First-principles data

formula  symmetry  case  functional  electron affinity χ [eV]
potassium bismuth disulfide  R-3m, no. 166  (11-20)-oriented surface, film thickness 12.3 Å  HSE06@PBE  2.42